{"formula": "TiNi₇", "sg": "P6̄m2", "case": "neutral He at an interstitial site, calculated in a cell of 24 atoms", "xc": "DFT-PBEsol", "greatest distance moved by any host atom [angstrom]": 0.214}
{"formula": "Ta₂Ti₃WMo₁₀", "sg": "Pmmm", "xc": "EAM (force field)", "K0 [GPa]": 226}
{"formula": "Y3GeTe2", "sg": "Immm", "case": "neutral Y vacancy (site 1 of 2), 30-atom cell", "xc": "DFT-PBEsol", "average DOS within approximately ±0.4 eV of the Fermi level [states/eV per atom]": 0.244}
{"formula": "MnFe₈Co₃Ni₄", "sg": "P4mm", "case": "Ge atom occupying a Ni lattice site (site 4 of 4), with 25% germanium", "xc": "DFT-r2SCAN", "remark": "doubtful", "net spin magnetization integrated over the cell [μ_B]": 30.77}
{"formula": "YInSe₂", "sg": "R3̄m", "case": "Hf atom occupying an Y lattice site, 1-in-7 replacement", "xc": "DFT-r2SCAN", "remark": "doubtful: the moment doesn't fit the electron count, so bands are partly filled on this k-mesh", "net spin magnetization integrated over the cell [μ_B]": 0.850, "maximum atom-resolved spin moment [μ_B]": 0.257}
{"formula": "(010)-oriented InCdBr₃ surface", "sg": "Pnma", "case": "film thickness 8.1 Å", "xc": "WC", "remark": "doubtful: it includes the strain energy of another functional's geometry", "surface energy σ [J m⁻²]": 0.21}
{"formula": "CeH2P2O6", "case": "Ta substituting for Ce in a sheet, 1 in 4", "xc": "DFT-PBEsol", "unit-cell parameter a [angstrom]": 5.634, "out-of-plane distance between the outermost atoms [angstrom]": 6.348, "⟨dNN⟩ (dopant site, 6-fold coordination) [angstrom]": 1.965, "relative variation of the area per atom [%]": -3.132}
{"formula": "TiCrN", "sg": "P4/nmm", "xc": "MS1", "remark": "doubtful: it includes the strain energy of another functional's geometry", "E_form [eV atom⁻¹]": -1.07}
{"formula": "Ga₄AlAs₂Sb₃", "sg": "Cm", "case": "neutral Sb vacancy defect (next to 4 Ga), 30-atom cell, μi = μi(pure element)", "xc": "DFT-PBEsol", "formation energy E_f [eV]": 2.77}
{"formula": "YAg₂Al₂", "sg": "P4/nmm", "xc": "DFT-r2SCAN", "E_form [eV atom⁻¹]": -0.36}
{"formula": "perovskite KTaO₃", "case": "Re atom occupying a Ta lattice site, 1-in-7 replacement", "xc": "DFT-HSE06", "theoretical widest gap in the density of states around EF [eV]": 1.285, "theoretical energy gap between occupied and unoccupied states [eV]": 0.752, "net spin magnetization integrated over the cell [μ_B]": 2, "maximum atom-resolved spin moment [μ_B]": 1.538, "experiment": "undoped KTaO3 (cubic perovskite, Pm-3m): band gap = 3.62 eV (286 K, second of two analyses of same data, Faraday effect)"}
{"formula": "HfPdAu2", "sg": "Pmmn", "case": "neutral Hf-on-Au antisite, 32-atom cell, from the pure elements", "xc": "r2SCAN+rVV10+SOC", "remark": "doubtful: it includes the strain energy of another functional's geometry", "formation energy E_f [eV]": 0.71}
{"formula": "Co2Se3", "sg": "R-3c", "case": "(0001) surface, 7.7 Å film", "xc": "DFT-PBEsol", "average DOS within approximately ±0.4 eV of the Fermi level [states/eV per atom]": 0.632}
{"formula": "(110)-oriented Fe₄ZnGa surface", "sg": "C2/m", "case": "film thickness 3.5 Å", "xc": "DFT-r2SCAN", "remark": "doubtful: the result may have an error that comes from the set-up or the analysis", "maximum atom-resolved spin moment [μ_B]": 2.987}
{"formula": "YGa", "sg": "Cmcm", "xc": "DFT-r2SCAN", "theoretical bandgap [eV]": 0.00}
{"formula": "Hg₃ZnSe₄", "sg": "I4̄2m", "xc": "DFT-PBEsol", "E_form [eV atom⁻¹]": -0.33}
{"formula": "Ni₆InSb", "sg": "P6̄m2", "xc": "DFT-r2SCAN", "average DOS within approximately ±0.4 eV of the Fermi level [states/eV per atom]": 0.873}
{"formula": "Ca2H3Br", "sg": "P-3m1", "xc": "sX-LDA", "theoretical bandgap [eV]": 2.11}
{"formula": "CdZn₅Se₃Te₃", "sg": "Cm", "xc": "SG4", "theoretical widest gap in the density of states around EF [eV]": 0.949, "theoretical energy gap between occupied and unoccupied states [eV]": 0.949}
{"formula": "Cs₂CaI₂Cl₂", "sg": "I4/mmm", "xc": "PET-MAD-S 1.6 (machine-learned potential)", "E_form [eV atom⁻¹]": -2.18}
{"formula": "(100)-oriented CaPdGa₂Ge surface", "sg": "I4mm", "case": "film thickness 4.1 Å", "xc": "DFT-HSE06", "remark": "doubtful", "average DOS within approximately ±0.2 eV of the Fermi level [states/eV per atom]": 0.333}
{"formula": "C14 TaCo₂", "sg": "P6₃/mmc", "case": "Zn atom occupying a Co lattice site (site 1 of 2), 1-in-24 replacement", "xc": "PET-OMat-S (machine-learned potential)", "ΔE_sub [eV]": 0.32}
{"formula": "TiTaSi", "sg": "P31m", "case": "Sb atom occupying a Si lattice site (6-fold site), 1-in-9 replacement", "xc": "DFT-HSE06", "ΔE_sub [eV]": 2.20}
{"formula": "Mg₄Pt₂GaSi", "sg": "P6̄m2", "case": "neutral Ga-on-Mg antisite (next to 3 Ga, 4 Mg and 4 Pt), calculated in a cell of 32 atoms", "xc": "M11-L", "average DOS within approximately ±0.4 eV of the Fermi level [states/eV per atom]": 0.190}